{"compound": "β-silicon nitride", "system": "defect pair of a carbon-on-silicon substitution and a carbon-on-silicon substitution, charge -2, Cs symmetry, local vibrational mode: the 2nd highest of 3 found about its light atoms, in a phonon gap", "method": "DFT (r2SCAN)", "remark": "further local modes may be missing", "squared amplitude of the normalised mass-weighted eigenvector on a nearby Si atom (highest value among 3 such atoms)": 0.04, "mode kinetic energy fraction on the 2nd-largest contributor of 3 nearby Si atoms": 0.03, "mode kinetic energy fraction on the 3rd-largest contributor of 3 nearby Si atoms": 0.03}